With optPBE-vdW, we obtain for the (110) surface of HgPb2Br4 (C2/m) (12.7 Å film) an electron affinity (EA) of 4.1 eV.
With HISS+SOC, we obtain for the (110) surface plane of cubic Ba2 Ca1 O6 Se1 (#225) (8.7 Å thin film) an electron affinity (EA) of 2.7 eV.
With PBEsol, we obtain for the (100) surface of Ga2Al3P5 (C2) (12.9 Å film) an electron affinity (EA) of 4.7 eV.
Calculations on a free-standing 2D crystal of orthorhombic O4 Sn3 Zn1 (#38) (1L) with LDA (remark: doubtful) yield an electron affinity (EA) of 2.7 eV.
Calculations on a sheet of Hf3TiS6Se2 (Cm) (1 layer) with rev-vdW-DF2 yield an electron affinity (EA) of 5.6 eV.
With optPBE-vdW, we obtain for the (100) surface plane of orthorhombic Ag1 Sc1 Se2 (#19) (9.9 Å thin film) an electron affinity (EA) of 4.5 eV.
Calculations on a free-standing 2D crystal of Br1 O1 Sc1 with HSEsol yield an electron affinity (EA) of 3.4 eV.
Calculations on the (11-20) surface plane of rhombohedral Li1 Po2 Y1 (#166) (13.1 Å thin film) with HSE12 yield an electron affinity (EA) of 3.3 eV.
Calculations on the (100) surface plane of orthorhombic C1 Si4 Sn1 (#44) (3.6 Å thin film) with PBEsol yield an electron affinity (EA) of 4.0 eV.
Calculations on the (100) surface plane of tetragonal Al3 As5 B2 (#119) (7.4 Å thin film) with HISS yield an electron affinity (EA) of 4.3 eV.
Calculations on the (11-20) surface plane of trigonal Be1 Se1 Te2 Zn2 (#156) (4.1 Å thin film) with r2SCAN yield an electron affinity (EA) of 2.7 eV.
Calculations on the (110) surface plane of orthorhombic La1 O1 S1 (#64) (5.4 Å thin film) with PBEsol+D3(BJ) yield an electron affinity (EA) of 1.7 eV.
Calculations on the (110) surface plane of cubic Br6 Rb2 Re1 (#225) (11.1 Å thin film) with HISS (remark: not the ground state) yield an electron affinity (EA) of 3.9 eV.
Calculations on the (110) surface plane of tetragonal Cd1 Hg1 Te2 (#122) (6.9 Å thin film) with r2SCAN+D3(BJ)-ATM yield an electron affinity (EA) of 3.8 eV.
With mTASK, we obtain for the (010) surface plane of orthorhombic Cd1 Mg1 Te3 Zn1 (#44) (4.5 Å thin film) an electron affinity (EA) of 2.3 eV.
With r2SCAN, we obtain for the (010) surface plane of monoclinic Ba2 Sb4 Sn2 Sr1 (#12) (10.7 Å thin film) an electron affinity (EA) of 3.1 eV.
Calculations on the (100) surface of KNaMoO2F4 (P4/nmm) (9.0 Å film) with HISS yield an electron affinity (EA) of 4.7 eV.
Calculations on a free-standing 2D crystal of monoclinic Cd2 Cl6 Mg1 (#12) (2-layer-thick film) with TASK yield an electron affinity (EA) of 2.6 eV.
With HSE06, we obtain for the (110) surface plane of pyrite-type PbO2 (3.8 Å thin film) an electron affinity (EA) of 6.4 eV.
Calculations on a free-standing 2D crystal of monoclinic Au2 F8 Mg1 (#12) (1L) with r2SCAN+rVV10 yield an electron affinity (EA) of 6.0 eV.
Calculations on the (100) surface plane of tetragonal Pb1 Se2 Sn1 (#129) (6.5 Å thin film) with HISS yield an electron affinity (EA) of 4.0 eV.
Calculations on a (001) slab of Lu1 O4 V1 (slab thickness of about 8 Å, indexed in the ordered cell, O atoms nearest the surface replaced with S) with r2SCAN yield an electron affinity (EA) of 5.7 eV.
Calculations on the (010) surface plane of monoclinic Ag1 Bi2 Cl1 Se3 (#11) (6.1 Å thin film) with HISS yield an electron affinity (EA) of 4.0 eV.
With SOGGA, we obtain for a neutral Se vacancy (site 1 of 5) in a sheet of InGa5TeSe5 (36-atom cell) (remark: doubtful) an electron affinity (EA) of 4.5 eV.